According to PBE0-D3(BJ)/SMD//B3LYP-D4, the aqueous cleavage of the Si-O bond of Si(OH)-O at a corner of the prism Si6O9, on the edge between its two triangles, whose other corners bear H (a cluster model of SiO2) by HF with H3O⁺ (3 further explicit waters, etchant at 1 mol/L, its parts already together, an alternative to the lowest path found, associative path) (remark: this method missed its lab check) has a maximum Gibbs energy rise from the reactants or any minimum to a later transition state at 25 °C of 75.1 kJ mol⁻¹. According to PBE0-D3(BJ)/SMD//B3LYP-D4, the aqueous cleavage of the Ge-Si bond of Ge(SiH3)(OH)2-SiH3 (a cluster model of SiGe) by HF2⁻ (2 further explicit waters, etchant at 1 mol/L, an alternative to the lowest path found, associative path) (remark: this method missed its lab check; ωB97M-V's barriers for Ge and SiGe are far above those from measured etch rates) has a maximum Gibbs energy rise from the reactants or any minimum to a later transition state at 25 °C of 129.0 kJ mol⁻¹. At the LC-ωPBE-D3(BJ)/SMD//B3LYP-D4 level, aqueous-phase Si–N bond scission by HF + H3O⁺ in the SiCN model cluster Si(NH2)3-N(CH3)2 (3 additional explicit water molecules, 1 M preassociated etchant, alternative associative pathway, not the lowest path found) (remark: this method missed its lab check; ωB97M-V's Si-N barriers are far below those from measured etch rates) shows a maximum Gibbs energy rise from the reactants or any minimum to a later transition state at 25 °C of 45.8 kJ mol⁻¹. According to PBE0-D3(BJ)/SMD//B3LYP-D4, silicon–hydrogen bond hydrolysis by liquid water for silicon modeled as a SiH(SiH3)2-H cluster (4 additional explicit water molecules, pure water, associative mechanism) (remark: this method missed its lab check) has a maximum Gibbs energy rise from the reactants or any minimum to a later transition state at 25 °C of 111.8 kJ mol⁻¹ and a log10 of the reaction rate per bond in 1/s from the Eyring equation for pure water at 25 °C of -6.8. At the ωB97M-V/SMD//B3LYP-D4 level, aqueous-phase scission of the gallium–arsenic bond in Ga(OH)2(H2O)-AsH2 (a molecular model for GaAs) by the OH⁻ ion (3 additional explicit water molecules, 1 M etchant, hydrolysis) (remark: this method missed its lab check; the metal has fewer neighbors than in many solids, so may react far more easily than its film; the metal may hold too few waters; ωB97M-V's barriers on metals are below measured ones) shows a maximum Gibbs energy rise from the reactants or any minimum to a later transition state at 25 °C of 82.7 kJ mol⁻¹ and a log10 of the per-bond transition state theory rate in s⁻¹ at 25 °C in 1 M etchant of -1.7. At the ωB97M-V/SMD//B3LYP-D4 level, the aqueous cleavage of the Si-O bond of Si(OSiH3)F2-OSiH3 (a cluster model of SiO2) by HF (4 further explicit waters, etchant at 1 mol/L, an alternative to the lowest path found, associative path) (remark: this method missed its lab check) shows a maximum Gibbs energy rise from the reactants or any minimum to a later transition state at 25 °C of 45.4 kJ mol⁻¹. At the LC-ωPBE-D3(BJ)/SMD//B3LYP-D4 level, aqueous-phase scission of the scandium–oxygen bond in Sc(OH)F(H2O)-OSc(OH)2(H2O) (a molecular model for Sc2O3) by the HF2⁻ ion (3 additional explicit water molecules, 1 M etchant, pathway in which the metal first binds the incoming group) (remark: this method missed its lab check; the metal has fewer neighbors than in many solids, so may react far more easily than its film; the metal may hold too few waters; ωB97M-V's barriers on metals are below measured ones; forms with a further bridge, which can be much lower, were left out) shows a maximum Gibbs energy rise from the reactants or any minimum to a later transition state at 25 °C of 52.2 kJ mol⁻¹ and a log10 of the per-bond transition state theory rate in s⁻¹ at 25 °C in 1 M etchant of 3.6. At the ωB97M-V/SMD//B3LYP-D4 level, the aqueous cleavage of the Si-C bond of Si(OSiH3)(OH)2-CH3 (a cluster model of a low-k organosilicate) by water (3 further explicit waters, in pure water, an alternative to the lowest path found, direct path with no adduct) (remark: this method missed its lab check) shows a maximum Gibbs energy rise from the reactants or any minimum to a later transition state at 25 °C of 204.1 kJ mol⁻¹. According to ωB97M-V/SMD//B3LYP-D4, the splitting of the germanium–oxygen bond in Ge(OH)3-OH by an F⁻ ion in water (microsolvated by 3 extra waters, 1 mol/L etchant, associative route) (remark: this method missed its lab check) has a maximum Gibbs energy rise from the reactants or any minimum to a later transition state at 25 °C of 69.5 kJ mol⁻¹, a log10 of the per-bond transition state theory rate in s⁻¹ at 25 °C in 1 M etchant of 0.6 and a dilute-limit log k at 25 °C (k = second-order Eyring rate constant per bond in M⁻¹ s⁻¹) of 0.6. At the ωB97M-V/C-PCM//B3LYP-D4 level, the B(OH)2-OSi(OH)3 + HF + H3O⁺ reaction in water (B-O cleavage, borosilicate glass cluster model) (explicit solvation by 3 extra waters, 1 molar etchant in preassociated form, associative channel) (remark: this method missed its lab check) shows a maximum Gibbs energy rise from the reactants or any minimum to a later transition state at 25 °C of 44.9 kJ mol⁻¹ and a decadic logarithm of the Eyring–Polanyi rate per bond in s⁻¹ at 25 °C with the pre-formed etchant complex at 1 mol dm⁻³ of 4.9. At the ωB97M-V/SMD//B3LYP-D4 level, the aqueous cleavage of the Ge-S bond of GeH2(OH)-SGeH3 (a cluster model of GeS2) by OH⁻ (3 further explicit waters, etchant at 1 mol/L, associative path) (remark: this method missed its lab check) shows a maximum Gibbs energy rise from the reactants or any minimum to a later transition state at 25 °C of 40.3 kJ mol⁻¹, a log10 of the per-bond transition state theory rate in s⁻¹ at 25 °C in 1 M etchant of 5.7 and a dilute-limit log k at 25 °C (k = second-order Eyring rate constant per bond in M⁻¹ s⁻¹) of 5.7. At the PBE0-D3(BJ)/SMD//B3LYP-D4 level, the aqueous cleavage of the Al-O bond of Al(OH)2(H2O)-OAl(OH)2(H2O) (a cluster model of Al2O3) by HO2⁻ (keeping its O-O bond) (3 further explicit waters, etchant at 1 mol/L, a path on which the metal first binds the new group) (remark: this method missed its lab check; the metal has fewer neighbors than in many solids, so may react far more easily than its film; the metal may hold too few waters; ωB97M-V's barriers on metals are below measured ones; forms with a further bridge, which can be much lower, were left out) shows a maximum Gibbs energy rise from the reactants or any minimum to a later transition state at 25 °C of 54.5 kJ mol⁻¹ and a log10 of the per-bond transition state theory rate in s⁻¹ at 25 °C in 1 M etchant of 3.3. According to PBE0-D3(BJ)/SMD//B3LYP-D4, the aqueous oxidation of the Si-H bond of Si(AsH2)(SiH3)(OH)-H (a cluster model of silicon with arsenic) by H2O2 (microsolvated by 3 additional H2O, c(etchant) = 1 mol/L, oxidation in multiple steps) (remark: this method missed its lab check) has a maximum Gibbs energy rise from the reactants or any minimum to a later transition state at 25 °C of 105.5 kJ mol⁻¹ and a log10 of the per-bond transition state theory rate in s⁻¹ at 25 °C in 1 M etchant of -5.7. At the DLPNO-CCSD(T)/CBS//B3LYP-D4 plus ωB97M-V/SMD solvation level, silicon–hydrogen bond cleavage by the OH⁻ ion in water for silicon modeled as a SiH(SiH3)2-H cluster (no further explicit waters, etchant at 1 mol/L, associative path) (remark: this method missed its lab check; with so few waters the separated reactants lie too high, so the etchant seems too reactive) shows a maximum Gibbs energy rise from the reactants or any minimum to a later transition state at 25 °C of 40.6 kJ mol⁻¹ and a log10 of the per-bond transition state theory rate in s⁻¹ at 25 °C in 1 M etchant of 5.7. At the PBE0-D3(BJ)/SMD//B3LYP-D4 level, Si–O scission in SiO2 by NH2OH(aq) (attacking atom: O, cluster model: Si(OH)2F-OSiH3) (3 additional explicit water molecules, 1 M etchant, associative pathway, not the lowest path found) (remark: this method missed its lab check) shows a maximum Gibbs energy rise from the reactants or any minimum to a later transition state at 25 °C of 79.0 kJ mol⁻¹. At the r2SCAN-D4/SMD//B3LYP-D4 level, Si-O bond breaking by HF2⁻ (aqueous, SiO_xN_y cluster model Si(OSiH3)2(NH2)-OSiH3) (microsolvated by 3 extra waters, 1 mol/L etchant, associative route) (remark: this method missed its lab check; probably overstates the barrier, as another protonated group would leave first) shows a maximum Gibbs energy rise from the reactants or any minimum to a later transition state at 25 °C of 66.4 kJ mol⁻¹ and a log10 of the per-bond transition state theory rate in s⁻¹ at 25 °C in 1 M etchant of 1.2. At the PBE0-D3(BJ)/SMD//B3LYP-D4 level, the aqueous cleavage of the Si-Si bond of Si(SiH3)(SnH3)(OH)-SiH3 (a cluster model of SiGeSn) by OH⁻ (3 further explicit waters, etchant at 1 mol/L, associative path) (remark: this method missed its lab check) shows a maximum Gibbs energy rise from the reactants or any minimum to a later transition state at 25 °C of 56.9 kJ mol⁻¹ and a log10 of the per-bond transition state theory rate in s⁻¹ at 25 °C in 1 M etchant of 2.8. According to ωB97M-V/SMD//B3LYP-D4, the aqueous cleavage of the Si-C bond of SiF-CH2 at a corner of the cage Si4(CH2)6, whose other corners bear H (a cluster model of SiC) by OH⁻ (3 further explicit waters, etchant at 1 mol/L, associative path) (remark: this method missed its lab check) has a maximum Gibbs energy rise from the reactants or any minimum to a later transition state at 25 °C of 118.1 kJ mol⁻¹, a log10 of the per-bond transition state theory rate in s⁻¹ at 25 °C in 1 M etchant of -7.9 and a dilute-limit log k at 25 °C (k = second-order Eyring rate constant per bond in M⁻¹ s⁻¹) of -7.9. At the ωB97M-V/SMD//B3LYP-D4 level, F⁻-mediated splitting of ScF2(H2O)-OSc(OH)2(H2O) (Sc2O3 model cluster) at its Sc–O bond under aqueous conditions (3 additional explicit water molecules, 1 M etchant, pathway in which the metal first binds the incoming group) (remark: this method missed its lab check; the metal has fewer neighbors than in many solids, so may react far more easily than its film; the metal may hold too few waters; ωB97M-V's barriers on metals are below measured ones; forms with a further bridge, which can be much lower, were left out) shows a maximum Gibbs energy rise from the reactants or any minimum to a later transition state at 25 °C of 54.8 kJ mol⁻¹ and a log10 of the per-bond transition state theory rate in s⁻¹ at 25 °C in 1 M etchant of 3.2. At the ωB97M-V/C-PCM//B3LYP-D4 level, Cl⁻-mediated splitting of Ge(OH)3-OGe(OH)3 (GeO2 model cluster) at its Ge–O bond under aqueous conditions (microsolvated by 3 extra waters, 1 mol/L etchant, associative route) (remark: this method missed its lab check) shows a maximum Gibbs energy rise from the reactants or any minimum to a later transition state at 25 °C of 73.6 kJ mol⁻¹ and a log10 of the per-bond transition state theory rate in s⁻¹ at 25 °C in 1 M etchant of -0.1. According to r2SCAN-D4/SMD//B3LYP-D4, the aqueous cleavage of the Si-H bond of Si(OH)-H on an edge of a ten-atom cage cut from silicon and capped with H, as on a (100) face (a cluster model of silicon) by F⁻ (microsolvated by 3 extra waters, 1 mol/L etchant, associative route) (remark: this method missed its lab check) has a maximum Gibbs energy rise from the reactants or any minimum to a later transition state at 25 °C of 66.7 kJ mol⁻¹ and a log10 of the per-bond transition state theory rate in s⁻¹ at 25 °C in 1 M etchant of 1.1. At the LC-ωPBE-D3(BJ)/SMD//B3LYP-D4 level, the aqueous cleavage of the Si-C bond of Si(OH)3-C(SiH3)3 (a cluster model of SiC or SiCO) by F⁻ (3 further explicit waters, etchant at 1 mol/L, associative path) (remark: this method missed its lab check) shows a maximum Gibbs energy rise from the reactants or any minimum to a later transition state at 25 °C of 97.7 kJ mol⁻¹ and a log10 of the per-bond transition state theory rate in s⁻¹ at 25 °C in 1 M etchant of -4.3. According to ωB97M-V/C-PCM//B3LYP-D4, the aqueous oxidation of the Si-H bond of Si(OH)-H on an edge of a ten-atom cage cut from silicon and capped with H, as on a (100) face (a cluster model of silicon) by peracetic acid (3 further explicit waters, etchant at 1 mol/L, multistep oxidation) (remark: this method missed its lab check) has a maximum Gibbs energy rise from the reactants or any minimum to a later transition state at 25 °C of 109.6 kJ mol⁻¹ and a log10 of the per-bond transition state theory rate in s⁻¹ at 25 °C in 1 M etchant of -6.4. At the r2SCAN-D4/SMD//B3LYP-D4 level, the HF-assisted hydrolysis of the Si–Si bond in the silicon cluster model SiH(SiH3)2-SiH3 in aqueous solution (microsolvated by 3 additional H2O, c(etchant) = 1 mol/L, direct path without an adduct) (remark: this method missed its lab check) shows a maximum Gibbs energy rise from the reactants or any minimum to a later transition state at 25 °C of 147.7 kJ mol⁻¹ and a log10 of the per-bond transition state theory rate in s⁻¹ at 25 °C in 1 M etchant of -13.1.